{"formula": "Ni3GeSi", "case": "(11-20) film, about 8 Å thick (on the ordered crystal's own axes), with Ti for the outermost Ge", "xc": "HSE", "calculated band gap [eV]": 0.0}
{"formula": "Ba2SrCa(110) surface", "sg": "P4mm, No. 99", "case": "thickness t = 10.1 Å", "xc": "HISS+SOC", "calculated band gap [eV]": 0.0}